Q: What does r2SCAN+rVV10 give for C24H23BrO3 (space group P1)?
A: The effective mass of electrons at an angle of 4° to the crystallographic a axis is 4.3 m_e and the electron mass 10° off the ab-plane normal is 25 m_e.

Task: estimate the r2SCAN+rVV10 result for C12H10N4O2 (space group C2/c).
Answer: shortest H–N bond length 1.02 Å, shortest C–H bond length 1.08 Å, shortest C–O bond length 1.23 Å and shortest C–N bond length 1.33 Å

Task: estimate the r2SCAN result for BaSrPdAg (space group F-43m).
Answer: volume-normalised absorption cross-section of a small spherical particle in water over 400–700 nm 21 μm²/μm³ and volume-normalised absorption cross-section of a small spherical particle in water over 700–1350 nm 10 μm²/μm³

Q: What does r2SCAN give for the praseodymium iridium phosphide PrIrP (space group I41md)?
A: The bare intraband plasma frequency ħω_p is 3.40 eV, the lowest of the three principal unscreened plasma energies is 3.16 eV, the energy of the lowest plasmon mode is 16.04 eV, the solar absorptance at zero transmittance is 49 %, the luminous transmittance T_lum for a 10 nm thin film is 27 % and the spectral width of the hyperbolic regime is 0.00 eV.

Task: estimate the r2SCAN result for intermetallic Sr2PdPt3Al4 (space group P-4m2).
Answer: C11 142 GPa, C12 70.0 GPa, C13 89.8 GPa, C33 135 GPa, C44 38.0 GPa and C66 11.5 GPa

Q: What does r2SCAN give for V2W2Mo5 (space group P-1)?
A: The resistivity–mean free path product along the worst axis is 9.69 ×10⁻¹⁶ Ω m².

Task: estimate the r2SCAN result for LaNiRhB2C (space group I-4m2).
Answer: volume-normalised absorption cross-section of a small spherical particle in water over 400–700 nm 16 μm²/μm³ and volume-normalised absorption cross-section of a small spherical particle in water over 700–1350 nm 5.1 μm²/μm³

Task: estimate the r2SCAN result for the tantalum niobium tungsten boride TaNbW2B4 (space group Pmm2).
Answer: C44 247 GPa, C55 202 GPa and C66 264 GPa

Q: What does r2SCAN give for the cesium ruthenium oxide Cs2RuO4 (space group Pnma)?
A: The bulk modulus B0 is 23 GPa.

Q: What does r2SCAN give for LaRh6Ge3As (space group P-6m2)?
A: The electron occupation of the 4p subshell per arsenic atom is 3.3 and the DOS-weighted average of E − EF over occupied As 4p states is -5.64 eV.

Task: estimate the r2SCAN result for intermetallic HfZr6Al (space group P4/mmm).
Answer: bare intraband plasma frequency ħω_p 3.32 eV, lowest of the three principal unscreened plasma energies 2.79 eV, energy of the lowest plasmon mode 16.21 eV, localized surface plasmon resonance quality factor −ε1/ε2 at 633 nm 0.42, solar absorptance at zero transmittance 36 % and luminous transmittance T_lum for a 10 nm thin film 24 %

Task: estimate the r2SCAN result for the iridium zinc boride Ir2Zn2B (space group P4/mbm).
Answer: shortest Ir–B bond length 2.12 Å and Zn–Zn nearest-neighbor distance 2.48 Å